{"formula": "Ba2NiPt", "sg": "R3m", "xc": "r²SCAN+rVV10", "states at the Fermi level [per eV per atom]": 0.47}
{"formula": "PrTbYb₂S₆", "sg": "P2₁/m, monoclinic", "xc": "r²SCAN+rVV10", "states at the Fermi level [per eV per atom]": 0.49}
{"formula": "CaCu₄Zn₄", "sg": "I4/m, tetragonal", "xc": "r2SCAN meta-GGA", "states at the Fermi level [per eV per atom]": 0.37}
{"formula": "FeAlSb₆", "sg": "C2/m, monoclinic", "xc": "r²SCAN+rVV10", "states at the Fermi level [per eV per atom]": 0.33}